{"compound": "ZnInAlO4", "space_group": "#74", "method": "DFT (PBEsol)", "remark": "doubtful", "reciprocal of the direction-averaged inverse hole effective mass [m0]": 1.294}
{"compound": "CrMnAlSb", "space_group": "#4", "system": "(001) face, 5.0 Å film", "method": "r2SCAN+rVV10", "mean density of states in a window of roughly ±0.2 eV centred on E_F [states/eV per atom]": 0.675, "spin polarisation of the electronic states near the Fermi level [%]": -16.25, "largest single-site spin moment (m_max) [μ_B]": 3.598}
{"compound": "L10 CoPt", "space_group": "#123", "system": "(110) face, 9.4 Å film", "method": "DFT (PBE)", "net magnetization [Bohr magnetons per atom]": 1.15}
{"compound": "HfTiGe2Si2", "space_group": "#5", "system": "(100) face, 4.4 Å film", "method": "DFT (PBE)", "work function Φ [eV]": 4.24}
{"compound": "Ta5NbB4", "space_group": "#83", "method": "PET-OMat-S (machine-learned potential)", "bulk elastic modulus [GPa]": 257}
{"compound": "NiAs-type AuSn", "system": "Al_Sn, 25% Al", "method": "SCAN", "mean density of states in a window of roughly ±0.4 eV centred on E_F [states/eV per atom]": 0.284}
{"compound": "HfTiSi2", "space_group": "#26", "system": "(010) face, 5.1 Å film", "method": "DFT (PBEsol)", "mean density of states in a window of roughly ±0.2 eV centred on E_F [states/eV per atom]": 1.081}
{"compound": "GeSc2Se2Te2", "space_group": "#44", "system": "(100) face, 8.4 Å film", "method": "DFT-LDA", "remark": "doubtful: it includes the strain energy of another functional's geometry", "surface energy γ [J m-2]": 0.40}
{"compound": "t-PtBi2", "system": "(10-10) face, 11.6 Å film", "method": "r2SCAN+SOC", "remark": "doubtful: it includes the strain energy of another functional's geometry", "surface energy γ [J m-2]": 0.66}
{"compound": "NbWTe4", "space_group": "#8", "system": "I_Te (site 2 of 4), 1 in 24", "method": "PET-OMat-S (machine-learned potential)", "remark": "doubtful: it includes the strain energy of another functional's geometry", "substitution energy E_sub [eV]": -0.05}
{"compound": "GaAlBi2", "space_group": "#156", "system": "(11-20) face, 6.7 Å film", "method": "DFT (PBEsol)", "E_vac − E_VBM [eV]": 4.51}
{"compound": "HgZnSSe", "space_group": "#156", "system": "(11-20) face, 4.0 Å film", "method": "HSEsol", "electron affinity [eV]": 3.53}
{"compound": "Pb6SSe5", "space_group": "#10", "method": "DFT (PBE)", "bulk elastic modulus [GPa]": 48}
{"compound": "TiSiC2", "space_group": "P3m1", "system": "(11-20) surface, 8.0 Å film", "method": "hybrid DFT (HSE06)", "theoretical energy band gap [eV]": 1.44}
{"compound": "Ge2Sb4S3Te5", "space_group": "#6", "method": "rev-vdW-DF2", "ΔH_f [eV atom⁻¹]": -0.16}
{"compound": "SnGe6Pb", "space_group": "P3m1", "system": "In substituting for Ge (site 4 of 6), 1 in 24", "method": "PET-OMat-S (machine-learned potential)", "substitution energy E_sub [eV]": 0.21}